First-principles data

formula; case; method; remark; quadrupole coupling C_Q of ⁶⁷Zn [MHz]
amorphous InGaZnO4 with a low mass density of 4.75 g cm⁻³; "Zn atom (bonded to 4 O; 3.95 Å from the defect) at an O vacancy (charge 0; the missing O was bonded to 2 In and 1 Ga; nearest metals Ga at 1.6 Å, In at 1.8 Å, In at 2.4 Å, Ga at 3.4 Å and In at 3.6 Å)"; LAK on r2SCAN geometries; "such values missed their lab check; a learned potential made the glass"; -19.5